DFT results

formula & symmetry & method & spin-splitting energy ΔE (VB) [meV] & valence-band spin-splitting coefficient α [eV Å] & conduction band spin-splitting energy [meV] & linear spin-splitting coefficient of the conduction band [eV Å] \\
\hline
Tl3HgCd2F9 & P-3m1 & r²SCAN+SOC & 0.00 & 0.00 & 0.00 & 0.00 \\